{"formula": "AlAg7", "sg": "Fm-3m", "case": "Ga-for-Al substitution, 1 in every 4 substituted", "xc": "BEEF-vdW", "remark": "doubtful: it includes the strain energy of another functional's geometry", "substitution energy [eV]": 0.09}